{"compound": "Heusler Ni2MnSb", "space_group": "Fm-3m", "method": "DFT-PBE", "near-Fermi-level density of states (DOS, window half-width ≈ 0.2 eV) [states/eV per atom]": 0.583, "mean carrier speed at the Fermi energy [10⁵ m/s]": 4.323, "spin polarization around the Fermi energy [%]": -11.84, "C11 [GPa]": 136.6, "C12 [GPa]": 138.4, "C44 [GPa]": 70.39}
{"compound": "Ni3Ag3Sn2", "space_group": "Pmm2", "method": "DFT (LDA)", "near-Fermi-level density of states (DOS, window half-width ≈ 0.2 eV) [states/eV per atom]": 0.626}